Simulation summary

Task: estimate the HSE result for Ca(Ga)–Li(Ga) in beta-gallium sesquioxide in C2/m (charge 0, spin 1/2, on the Ga site with 4 O at a mean 1.84 Å and the Ga site with 6 O at a mean 2.00 Å, about C1 symmetry, nucleus: Ga with 5 O at 1.87 to 2.04 Å, 3.95 Å from the atom with the most spin) (remark: the isotropic part lacks core polarization).
Answer: ⁶⁹Ga A-tensor eigenvalue of least magnitude -5.11 MHz, ⁶⁹Ga principal hyperfine coupling constant (second largest in magnitude) -6.51 MHz and ⁶⁹Ga principal hyperfine coupling constant (largest in magnitude) -6.57 MHz

Q: What does HSE06 on r2SCAN geometries give for an O atom (bonded to 2 In and 1 Zn; 3.36 Å from the defect) at an O vacancy (charge 0; the missing O was bonded to 2 In and 2 Zn; nearest metals In at 1.6 Å, Zn at 1.8 Å, In at 2.3 Å, Zn at 2.5 Å and Zn at 3.4 Å) in amorphous In-Ga-Zn oxide (In:Ga:Zn = 2:1:3) (remark: such values missed their lab check; a learned potential made the glass)?
A: The ¹⁷O QCC (C_Q) is 5.09 MHz.

Q: What does DD-RSH-CAM give for Au(i) in ordered Hf0.5Zr0.5O2 in P-1 (chemically ordered alloy)?
A: The dNN(Au–O) at q = +3 is 1.95 Å, the dNN(Au–O) at q = +1 is 2.06 Å and the dNN(Au–O) at q = -1 is 2.19 Å.

Q: What does GGA-PBEsol give for cadmium(II) telluride in F-43m (under [210] uniaxial tensile stress) (remark: not checked against measurements)?
A: The ε_eng at peak tensile stress is 22.5 %.